Computed values

compound; space group; system; theory; remark; result
Ca3Ge2P4; P21/c; interstitial H, in the growth that favours it most; r2SCAN with HSE06 band edges; -; energy of defect formation with the Fermi level at the gap centre 1.13 eV
stibnite Sb2S3 (100); Pnma; S-terminated, with Sb beneath, from the bulk band edges; hybrid DFT (HSE06); -; E_vac − E_CBM 4.0 eV
TmWO4Cl; P-1; (111) surface, ending in Tm over O, from the bulk band edges; hybrid DFT (HSE06); 4f levels left out; E_vac − E_CBM 2.8 eV
V3B4 (011); Immm; terminated by a half-occupied layer of V, with V and B beneath; DFT (r2SCAN); -; surface formation energy 4.3 J/m^2